First-principles data

| Formula | System | Theory | Remark | Result |
|---|---|---|---|---|
| bare C54-TiSi2(001) | surface Si atom (bonded to 2 Si and 3 Ti, and to 2 Si of the adsorbate; 0.1 Å below the adsorbate-free surface's top heavy atom) beside reacted Si2Cl6 (split into Cl2Si2 (on Si and Ti), 3 × Cl (on Ti) and Cl (on Si and Ti)), coverage 0.64 per nm² | r²SCAN on r²SCAN+rVV10 geometries | the thin slab distorts; the surface is metastable, as it has a lower form; other products may be lower | Bader atomic charge q(Si) in the electronic ground state -0.38 e; QTAIM charge of Si in the presence of the core hole, including the hole's charge -1.25 e |
| electron-impact fragmentation of SO2Cl2 gas into the cation SO2Cl⁺ and the atomic anion Cl⁻ | - | B2GP-PLYP-D3(BJ)//ωB97X-D3(BJ) | not checked against measurements | 0 K thermochemical threshold energy 8.84 eV |
| the gas-phase dissociation HNsBu2 → NsBu2 + H | parent molecule: di-sec-butylamine | B2GP-PLYP-D3(BJ)//ωB97X-D3(BJ) | not checked against measurements | dissociation energy at 0 K 3.83 eV |
| a shorted capacitor of polar (Pca21) Hf0.5Zr0.5O2 (001) between Ru(0001) electrodes | 8 cation planes thick, ordered alloy, hcp Ru strained to fit the film, abrupt single-domain model, polarization counted from cubic fluorite, polarized from bottom to top, with one O vacancy in the outermost layer at the bottom interface, one per 79 Å², neutral cell | r²SCAN+rVV10 | not checked against measurements; the electrode is strained by up to 5.9% | formation energy of a vacancy with respect to O2 at 0 K, without correction 3.55 eV; defect-to-bottom-electrode electron transfer (Bader, electrode atoms only) 0.81; defect-induced Bader electron gain of the top electrode's own atoms 0.06 |
| layered hexagonal (held flat) AlN with B on 4.17% of the cation sites | clamped to the wurtzite phase's (0001) plane at 0% biaxial strain, one quasi-random Al46B2N48 cell | r²SCAN+rVV10 | - | mean q_B(Al) 2.53 e; mean q_B(B) 2.31 e; mean q_B(N) -2.52 e |
| Si(111) covered by 1 ML Cl (one per top Si atom) | etch step (*Si)3SiCl + Cl2(g) → (*Si)2SiCl2 + *SiCl (Cl2 breaking the Si-Si back bond), simulation cell with a 1.15 nm² cross-section parallel to the surface | RPBE//r²SCAN+rVV10 | not checked against measurements; a ligand bridges two atoms, which the equation doesn't show | energy change from the separated reactants to the product 2.48 eV |
| beta-silicon nitride | N on the Si site, charge +2, spin 1/2, about Cs symmetry, nucleus: Si with 4 N at 1.72 to 1.73 Å, 1.72 Å from the atom with the most spin, the higher in isotropic coupling's size of 2 such | PBEsol on HSE06 geometries | - | net spin within the atom's Voronoi cell 0.008 electrons |
| SiBrCl3* → SiCl3* + Br* on the Si-terminated TaSi2(10-12) surface | - | harmonic transition-state theory on RPBE//rev-vdW-DF2 | the reactant is unbound in this method, so this means little | 200 °C forward rate constant, log10(k/s⁻¹) 5.7; 300 °C forward rate constant, log10(k/s⁻¹) 6.9; 400 °C forward rate constant, log10(k/s⁻¹) 7.7 |
| non-crystalline InGaZnO4 | O atom (bonded to 1 In, 1 Ga and 2 Zn; 3.26 Å from the defect) at an O vacancy holding one H (charge -1; as H on metal; the missing O was bonded to 2 Ga and 2 Zn; nearest metals Zn at 2.0 Å, Ga at 2.0 Å, Zn at 2.0 Å, Ga at 2.4 Å and Zn at 3.3 Å) | HSE06 on r²SCAN geometries | such values missed their lab check; a learned potential made the glass; metals trap two of the electrons, and in HSE06 such forms are almost never as stable as charge +1 | ¹⁷O quadrupole coupling constant (C_Q) -2.32 MHz |
| CH3C(CH)NC(ads) → CH3CCH(ads) + CN(ads) on mixed-terminated (Ni/Si) NiSi(111) | - | r²SCAN+rVV10//rev-vdW-DF2 | not checked against measurements; the surface itself rearranges | reaction energy at infinite separation of the adsorbed species -0.40 eV |
| prereaction complex for the insertion TaCl5(g) + SiH2(g) → Ta(SiH2Cl)Cl4(g) | S = 0 | ωB97X-D3(BJ) | - | length of the Ta–Cl bond that is cleaved in the reaction 2.49 Å; tantalum-chlorine bond order from Mayer analysis for the bond that the reaction breaks 0.60; Ta-Si bond distance (bond that forms during the reaction) 3.14 Å; Mayer bond order of the new Ta–Si bond made by the reaction 0.25; Si-Cl bond distance (bond that forms during the reaction) 2.29 Å; Mayer bond order of the new Si–Cl bond made by the reaction 0.68 |
| Si40C44H60 model of a-SiC:H at 42 at% H | over 5 realizations of a 144-atom cell | r²SCAN+rVV10 | the glass is a bond-switching model | density 1.96 g/cm³ |
| polar o-phase (Pca21) ZrO2 (111) film with 5 layers of metal ions and vacuum on both sides | polar c axis, +3% in-plane biaxial strain, 1 OH⁻ on the P+ face and 1 H⁺ on the P− face per 49 Å² | LDA on r²SCAN+rVV10 geometries | not checked against measurements; sensitive to the arrangement of H | vacuum level of the positively polarized surface relative to the negatively polarized surface 0.73 eV |
| tBuCOOH adsorbed on bare monoclinic WO3(001) | adsorbed without dissociation, 0.92/nm² | rev-vdW-DF2//r²SCAN+rVV10 | - | adsorption energy (negative if bound) -1.29 eV |
| m-hafnia | Hg-for-Hf substitution, spin state with total moment 1 μB for defect charge -1 and 0 μB for defect charge -2 | HISS | the carrier changes its orbital on the way; the host also self-traps holes; such barriers missed their lab check, and real ones can be far lower | nonradiative hole capture barrier in the Marcus approximation, charge state -2 before capture 0.16 eV |
| the gas-phase dissociative electron attachment e⁻ + RhH(CO)2 → Rh(CO)2⁻ + H | - | ωB97M-V//ωB97X-D3(BJ) | not checked against measurements; unsure, as CCSD(T) disagrees | 0 K thermochemical threshold energy 1.11 eV |